We ran DD-PBE0 on HSE06 geometries on interstitial Ge in zinc-blende SiGe in F-43m (an ordered alloy, charge +1, spin 1/2, about Cs symmetry, nucleus: Ge with 4 Si at 2.40 to 2.43 Å, 3.18 Å from the atom with the most spin, mean of 2 alike) (remark: this charge is never the stable one; the isotropic part lacks core polarization) and found that its isotropic ⁷³Ge hyperfine coupling a is -13.9 MHz and its axial ⁷³Ge hyperfine coupling b (A∥ = a + 2b) is -0.59 MHz.